Simulation summary

compound, symmetry, functional, result
MnGeF6, Fm-3m, HSE06 with independent particles, Abbe value based on the HSE06 electronic structure 75.2; independent-particle optical dielectric constant from the HSE06 band structure 1.92; linear absorption coefficient at a wavelength of 193 nm from HSE06 hybrid-functional bands 4.74 per μm
Ca4Cu, C2/m, r2SCAN, ρ_ph(300 K) along the best-conducting direction (r2SCAN) 19.15 μΩ-cm
BaLaMgRuO6, I-4, HSE06, calculated E_g (direct) 2.60 eV
ThSbTe, P4/nmm, "Ziman's formula (on r2SCAN's electron-phonon coupling, with PBEsol's spin-orbit correction)", "d ln ρ_e-ph/dT at T = 300 K (r2SCAN, SOC-corrected where applicable) 0.345 % per K"
La3InTe6, Cmc21, r2SCAN+rVV10, E_f -1.5 eV/atom
YAu2Al, P63/mmc, r2SCAN, mass density 10.55 g/cc; energy above the lowest-energy combination of other phases 16 meV atom⁻¹; cohesive energy of the solid 4.46 eV/atom; DOS at the Fermi level 0.47 per eV per atom
hexagonal K2MnF6, -, HSE06 with independent particles, Abbe value based on the HSE06 electronic structure 42.5; independent-particle optical dielectric constant from the HSE06 band structure 2.26
LiIn3Sb2Te2, P-4m2, "r2SCAN+rVV10 with the gap of HSE06, with independent particles", film k at 193 nm 2.09; film refractive index at 193 nm 1.31